| Compound | Symmetry | System | Method | Remark | Result |
|---|---|---|---|---|---|
| Sc₂In₂Al₃N₇ | R3m | - | r2SCAN | - | a-axis lattice constant 3.084 Å; lattice constant c 53.17 Å |
| (001)-oriented ordered In₀.₅Ga₀.₅Bi surface | P-4m2 | 14.2-Å-thick slab | PBEsol | doubtful: it includes the strain energy of another functional's geometry | surface energy γ 0.3 J/m2 |